Computed values

wurtzite GaN in P63mc, Mn on Ga's site next to S on N's site, charge +1, spin 2, about Cs symmetry, nucleus: Ga with 4 N at 1.93 to 1.96 Å, 2.95 Å from the atom with the most spin | DD-PBE0 on HSE06 geometries (remark: the isotropic part lacks core polarization) | isotropic ⁶⁹Ga hyperfine coupling a: 14.3 MHz | axial ⁶⁹Ga hyperfine coupling b (A∥ = a + 2b): 0.96 MHz